DFT results

Ca2Ir2S5O (space group Amm2)
functional: SevenNet-l3i5 (machine-learned potential)
volume: 18.4 Å³/atom

HfSTe (space group P3m1), ultrathin sheet, 1 layer
functional: PBE+D3(BJ)
formation energy: -1.14 eV/atom

CeNiAs (space group P63/mmc), neutral Va_{Ce} defect, 24-atom cell, from the pure elements
functional: MACE-MPA-0 (machine-learned potential)
formation energy: 3.37 eV

manganese phosphorus trisulfide, ultrathin sheet
functional: PBE
largest spin moment on one atom: 4.213 μB

tungsten disulfide, neutral S_{W} defect in a sheet, 36-atom cell
functional: PBEsol
height between the outermost atoms: 3.162 Å
mean outward shift of the defect site's first shell of neighbours: 0.046 Å
largest shift of a host atom: 0.094 Å

La2Ni2In (space group P4/mbm), (1 0 1) slab, 3.5 Å film
functional: PET-OMat-S (machine-learned potential)
surface energy: 0.96 J/m2

umangite (Cu3Se2)
functional: MS2
density of states within about 0.4 eV of the Fermi level: 0.556 states/eV per atom

HfZr2NbN4 (space group P-6m2), (11-20) slab, 7.7 Å film
functional: PBE
remark: doubtful: it includes the strain energy of another functional's geometry
surface energy: 2.55 J/m2

ordered CdTe0.5S0.5 (space group P-4m2)
functional: PBEsol
shear modulus (Hill average): 14.89 GPa
Young's modulus (Hill average): 40.65 GPa
energy of mixing from CdTe and CdS in the F-43m structure: 37.28 meV/atom
Poisson's ratio (Hill average): 0.364
longitudinal speed of sound in a polycrystal: 3.578 km/s
transverse speed of sound in a polycrystal: 1.652 km/s

ordered W0.5Mo0.5Te2 (space group C2/m), ultrathin sheet, 1 layer
functional: PBEsol
ionization potential: 4.75 eV

Ta3Mo3N4 (space group P4mm), O_{N} defect (site 4 of 4), 25% O
functional: r2SCAN
lattice constant a: 3.039 Å
lattice constant c: 12.58 Å
mean distance from the doped site to its 6 nearest neighbours: 2.223 Å
change in volume per atom: 0.353 %

TiMoN2 (space group P-3m1), (10-10) slab, 9.8 Å film
functional: PBEsol
density of states within about 0.2 eV of the Fermi level: 0.442 states/eV per atom